First-principles data

When Y2TiRh3 in P4/mmm (on the lattice of Sc2TiRh3) is calculated with HSE06, the density of states within about 0.2 eV of the Fermi level is 0.558 states/eV per atom.
We ran LDA on WV3Si3Ge in Pm and found that its density of states within about 0.2 eV of the Fermi level is 0.633 states/eV per atom.